Calculated properties

## hydroxylated monoclinic HfO2(-111) with 2.3 terminal and 2.3 bridging OH/nm², reaction O-GaEt2* + H2O → O-GaEt(OH)* + C2H6 (co-reactant's ligand exchange; following O-H* + GaEt3 → O-GaEt2* + C2H6; the grafted Ga is bonded to one O and one OH of the surface), 1.31 nm² cell
ωB97M-V//r²SCAN+rVV10 results
remark: r2SCAN+rVV10 missed its lab check on barriers; a higher saddle may lie on the way; the barrier may be largely the molecule's release from another site; the saddle covers only a later part of the step; the saddle covers only part of the step
energy barrier of the reverse surface reaction, from adsorbed products: 2.11 eV

## β-PbF2(111) slab, reaction Pb(OCH3)2* → Pb vacancy + Pb(OCH3)2(g) at a top Pb atom (originally bonded to 7 F), 1.35 nm² cell
rev-vdW-DF2//r²SCAN+rVV10 results
remark: not checked against measurements; may include a rearrangement of the surface; the vacancy's form may be peculiar to r2SCAN+rVV10
energy change on desorption of the etch product: 2.55 eV